Simulation summary

Calculations on an O vacancy near the interface of amorphous Al2O3 on amorphous SiO2 (5.2 Å into the amorphous Al2O3 from interface 1) with TASK (remark: one site in one model; a metastable level in HSE06; the glass itself may hold the carrier; includes a wider rearrangement of the stack; the carrier is trapped on other atoms nearby; the same calculation in HSE06 missed its lab check) yield a (0/-1) charge transition level above the VBM of amorphous Al2O3 of 5.16 eV.